First-principles data

- HfAl$_2$O$_5$ (amorphous), reaction Al-O + H2 → Al-H + H-O of one molecule with one Al-O bond, TS for attack on Al with 4 O ligands, at one bond of length 1.66 Å selected for a low transition state, leaving O attached to 2 Al at 139° relative to the bond: r2SCAN+rVV10 (remark: a learned potential made the glass; other bonds change too; the attacked bond doesn't fully break) Bader charge of the attacked Al 2.49 e, Bader charge of the leaving O -1.54 e, Bader charge of the molecule's attacking H -0.72 e, Bader charge of the transferred H 0.65 e
- Al$_2$SiO$_5$ (amorphous), reaction Al-O + HCl → Al-Cl + H-O of one molecule with one Al-O bond, at one 1.7 Å bond picked for a low transition state and for a low product, with the attacked Al bonded to 4 O, and the leaving O to 2 Al at an angle of 126° to the bond, in the product: r2SCAN+rVV10 (remark: a learned potential made the glass; other bonds change too; the molecule falls apart with no barrier; the attacked bond doesn't fully break) Bader charge of the attacked Al 2.50 e, Bader charge of the leaving O -1.52 e, Bader charge of the molecule's Cl -0.83 e, Bader charge of the transferred H 0.67 e
- Zr$_2$Al$_2$O$_7$ (amorphous), reaction Al-O + HCl → Al-Cl + H-O of one molecule with one Al-O bond, at one 1.74 Å bond picked for a low transition state, with the attacked Al bonded to 4 O, and the leaving O to 2 Al and 1 Zr at angles of 115° and 129° to the bond, before the molecule comes: r2SCAN+rVV10 (remark: a learned potential made the glass) Bader charge of the attacked Al 2.48 e, Bader charge of the leaving O -1.58 e